Calculated properties

crystal & symmetry & case & observed & theory & theoretical smallest direct gap [eV] \\
\hline
SnGe$_{4}$SiN$_{8}$ & C2/m, monoclinic & - & - & PBE & 1.212 \\
ZrSi$_{2}$O$_{6}$ & C222, orthorhombic & strained +4.5% in shear between [001] and [100] & - & PBE0@PBE & 7.712 \\
rock salt SrS & Fm$\bar{3}$m, cubic & under 3 GPa & SrS (NaCl type, Fm-3m) at ambient pressure: smallest direct gap = 4.83 eV (single crystal, 2 K, direct gap at X point) & HSE06@PBE & 3.961 \\
VCoSi & F$\bar{4}$3m, cubic & biaxial ε$_{∥}$ = -2%, (001) plane & - & WC & 0.807 \\